DFT results

Q: What does r2SCAN+rVV10 give for GdCsS2 (P6_3/mmc, #194)?
A: The me* in the ab plane is 0.54 m_0 and the electron m* (∥ c) is 0.60 m_0.